First-principles data

When the N4 Sc4 Zr1 (133) surface (space group C2/m) is calculated with r2SCAN meta-GGA, the surface energy γ is 1.43 J m-2.
We ran r2SCAN meta-GGA on the (100) surface of CdSc2Se4 (space group Fd-3m) and found that its surface energy γ is 0.57 J m-2.
When the Al1 Ni1 Si1 (331) surface (space group F4̄3m) (no spin) is calculated with r2SCAN meta-GGA, the surface energy γ is 1.81 J m-2.
We ran r2SCAN meta-GGA on the Be2 Cl4 S3 Se3 Sn3 (001) surface (space group P1̄) and found that its surface energy γ is 0.01 J m-2.